Calculated properties

* cubic antiperovskite Ba₃SnO: PBEsol incompressibility 41 GPa
* K₂BaIrO₄ (#119): PBEsol total magnetic moment per atom 0.0 μB per atom
* B2Al5As4Bi3 (R3m): r2SCAN DOS within ~0.4 eV of EF 0.102 states/eV per atom
* MgPbSSe (#160), -1.2% uniaxial strain along [0001]: LDA strain energy Es 0.773 meV atom⁻¹, tension-positive uniaxial stress -0.913 GPa
* weberite-type La₃NbO₇ (#62), +1.2% biaxial strain in the (100) plane: PBEsol lowest Γ-point phonon frequency excluding acoustic modes (imaginary reported as negative) 44.21 cm⁻¹, average electronic part of the relative permittivity 5.009, static refractive index n(0) averaged over directions 2.238
* AgZn5 (Cmmm): r2SCAN unit-cell parameter a 3.868 angstrom, lattice parameter b 11.82 angstrom, cell length c 3.837 angstrom, mass density 8.233 g cm⁻³, nearest-neighbor distance averaged over all atoms 2.695 angstrom, min. Zn–1NN distance 2.678 angstrom
* BaCa₂ZnSnSiO₈ (#143): r2SCAN mass density 4.861 g cm⁻³, nearest-neighbor distance averaged over all atoms 1.937 angstrom, unit-cell parameter a 5.583 angstrom, cell length c 7.058 angstrom, mean bond length between the Zn site and its 6 nearest neighbours 2.113 angstrom
* In₅GaAlAs₇ (#160): PBEsol enthalpy of formation -0.1 eV/atom
* Pb₄SnSe₃Te₂ (#160), +1.5% biaxial strain in the (11-20) plane, other dimensions held: PBEsol theoretical band gap 0.2 eV
* ScNiAl2 (Cmcm), +2.4% uniaxial strain along [100]: r2SCAN unit-cell parameter a 4.082 angstrom, lattice parameter b 9.472 angstrom, cell length c 6.581 angstrom, mass density 4.114 g cm⁻³, nearest-neighbor distance averaged over all atoms 2.454 angstrom, min. Ni–1NN distance 2.407 angstrom
* Ge2TeS3 (C2), +1% uniaxial strain along [010]: TASK theoretical band gap 2.5 eV
* CsKNa₂Cd₄P₄ (#107): N12 (remark: doubtful) reciprocal of the direction-averaged inverse hole effective mass 0.575 m_0
* ZrPtS₄ (#10), +0.5% uniaxial strain along [001]: r2SCAN+D3(BJ) electron band mass 0.45 m_0
* LiLuRhSb (#216), on the lattice of LiScRhSb: r2SCAN theoretical band gap 1.0 eV
* GaLuO3 (R3m): PBEsol enthalpy of formation -2.4 eV/atom
* Sc₂AuGa₃ (#156): PBEsol enthalpy of formation -0.7 eV/atom